Computed values

With rev-vdW-DF2, we obtain for dissociation of Al(N(CH3)2)3* into Al(N(CH3)2)2* and N(CH3)2* on Al-terminated Ni2Al3(10-11) (remark: this method puts whole depositions too far uphill) a reaction energy (each species adsorbed separately) of -0.27 eV.
With PBEsol ΔSCF on r2SCAN+rVV10 geometries, we obtain for a B atom (in BCl2; bonded to 2 Cl, and to 3 W of the surface) of the adsorbed product of the step BCl3 → BCl2* + Cl* on bare W(110) slab (adsorbed at a surface density of 0.88 × 10¹⁴ per cm²) (remark: its lab check passed, but had no case like this; the product may have lower forms) a core-level B 1s binding energy (from the Fermi level, calibrated to one measured line) of 190.05 eV.
Calculations on the gas-phase ion-pair formation e⁻ + B(NH2)(NHtBu)2 → B(NHtBu)2⁺ + NH2⁻ + e⁻ with r2SCAN-D4//ωB97X-D3(BJ) (remark: not checked against measurements) yield a thermochemical threshold energy at 0 K of 9.22 eV.
Calculations on SiH2CH3 adsorbed on the Si-terminated (10-12) face of NbSi2 after preadsorption of 7.8 CH3O species per nm² (1.53 nm² surface supercell) with optB88-vdW//rev-vdW-DF2 (remark: the same calculation in rev-vdW-DF2 missed its lab check on clean surfaces; the surface itself rearranges; an adsorbed state may be short-lived) yield a formation energy (against CH4(g), SiH4(g) and H2(g)) of 0.70 eV and a change in adsorption energy from the clean surface (positive if weaker) of 1.34 eV.
With PBEsol on HSE06 geometries, we obtain for Hf-site Nb adjacent to Hf-site Sc in monoclinic hafnium oxide (charge +1, spin 1/2, about C1 symmetry, nucleus: O with 2 Hf at 2.15 to 2.23 Å and 1 Sc at 2.19 Å, with the most spin) an isotropic ¹⁷O hyperfine coupling a of -18.3 MHz, an axial ¹⁷O hyperfine coupling b (A∥ = a + 2b) of -72.6 MHz, a quadrupole coupling eQVzz/h of ¹⁷O of -7.74 MHz and a net spin on the atom (in its Voronoi cell) of 0.497 electrons.
With TASK, we obtain for a Ga dangling bond (backed by three N) with Mg in place of the Ga near the interface of Si3N4 on the polar faces of Al0.25Ga0.75N (0.6 Å into the Al0.25Ga0.75N from interface 1, the metal face, (0001), of Al0.25Ga0.75N against Si3N4) (remark: one site in one model; the defect moves or rebonds away from this site; the same calculation in HSE06 missed its lab check) a transition level above valence band of Al0.25Ga0.75N (0/-2) of 3.06 eV.
With r2SCAN, we obtain for an O atom (bonded to 1 Ga and 2 Zn; 3.05 Å from the defect) at interstitial H (charge +1; as a hydroxyl; nearest metals Zn at 2.4 Å, Ga at 2.4 Å, Zn at 2.5 Å, Zn at 2.7 Å and Ga at 2.9 Å) in amorphous Ga-Zn oxide (Ga:Zn = 1:2) (remark: such values missed their lab check; a learned potential made the glass) a quadrupole coupling C_Q of ¹⁷O of 4.88 MHz and a field-gradient asymmetry η of 0.41.
With r2SCAN+rVV10, we obtain for the reaction Ta(NMe2)5 → Ta(NMe2)4* + NMe2* (dissociative adsorption) on (0001)-oriented SiO2 in the α-quartz phase with an uncovered, siloxane-bridged surface (1.44 nm² surface cell) (remark: this method missed its lab check on barriers; another bond may react more easily; may be largely strain) a reverse barrier of 0.13 eV.
Calculations on a Si atom (bonded to 1 H at 1.67 Å, 3 Si at 2.34 Å and 1 Ge at 2.59 Å; bonded to the added H; 7.8 Å into the Si0.75Ge0.25 from the other interface) at interstitial H (charge -1; 7.7 Å into the Si0.75Ge0.25 from the interface) in a stack of pseudomorphic silicon on Si0.75Ge0.25(001) with r2SCAN ΔSCF on HSE06 geometries (remark: atoms' shifts narrowly missed their lab check; one small model of the interface; the frozen core made Si's shifts 12% too large in test molecules) yield a core-level Si 2p binding-energy shift (relative to the same atom without the defect) of -0.43 eV.
With collision theory for hard spheres 5 Å across, we obtain for the gas-phase formation of Ta(CH3)Cl4 and In(CH3)2Cl from TaCl5 and In(CH3)3 via ligand exchange (remark: not checked against measurements; no saddle was found, and the real rate may be far lower) a log10 of an upper bound on the rate constant in cm³ molecule⁻¹ s⁻¹ (100 °C, high-pressure limit) of -9.7, a log10 of an upper bound on the rate constant in cm³ molecule⁻¹ s⁻¹ (200 °C, high-pressure limit) of -9.6, a log10 of an upper bound on the rate constant in cm³ molecule⁻¹ s⁻¹ (300 °C, high-pressure limit) of -9.6 and a log10 of an upper bound on the rate constant in cm³ molecule⁻¹ s⁻¹ (400 °C, high-pressure limit) of -9.6.
With optB88-vdW//rev-vdW-DF2, we obtain for the dissociation of adsorbed RuOF4 into adsorbed RuF4 and O on Si-precovered Ru(0001) (11.8 Si atoms per nm²) (1.02 nm² surface supercell) (remark: the same calculation in rev-vdW-DF2 missed its lab check on clean surfaces' barriers; the layer has a lower arrangement that the search missed; the surface itself rearranges; no saddle was found on the path; further bonds break past the saddle) an energy of the proposed path's top relative to the gas-phase reactant of -7.01 eV and an energy of the proposed path's top less that on the clean surface, both relative to the gas of -2.37 eV.
With ωB97X-D3(BJ), we obtain for the gas-phase ligand exchange WH2Cp2 + Al(C2H5)3 → WH(C2H5)Cp2 + AlH(C2H5)2 a W-H distance (reacting bond in the first reactant) of 1.70 Å, a W-H Mayer bond order (reacting bond in the first reactant) of 0.90, a Hirshfeld charge on the W in the first reactant of 0.17 e, a Al-C distance (reacting bond in the second reactant) of 1.96 Å, a Al-C Mayer bond order (reacting bond in the second reactant) of 1.03 and a Hirshfeld charge on the Al in the second reactant of 0.57 e.